r2SCAN run on FeCo3Ge (space group Cmcm) finished: minimal coincident interface area (MCIA) with InP(001) at 2% tolerance = 140 Å², in-plane strain for the best simple epitaxial match to (001)-oriented InP = 4.1 %